RhPtAl2 (P4/mmm) by GGA-PBEsol → c-axis Drude plasma frequency 9.032 eV, direction-averaged ρλ 11.38 10⁻¹⁶ Ω m², basal-plane ρλ 18.96 10⁻¹⁶ Ω m², out-of-plane (c-axis) ρλ product 6.324 10⁻¹⁶ Ω m², ν$_H$ 0.316, longitudinal wave velocity of the polycrystalline aggregate 5.531 km s⁻¹
Rb2MnSnS4 (I-42m) by HSE → net spin moment 0.00 μ_B/atom
Sr$_3$As$_2$ (P$\bar{3}$m1) by HSE (remark: doubtful: it relaxed to a cell whose proportions differ from the given one's by over 8%) → formation enthalpy -1.24 eV/atom; vs experiment: Sr3As2 (phase not stated): formation enthalpy -147.3 kcal/mol (298 K)
Ti$_4$CN$_3$ (I4/mmm) by r²SCAN → near-Fermi-level density of states (DOS, window half-width ≈ 0.2 eV) 0.322 states/eV per atom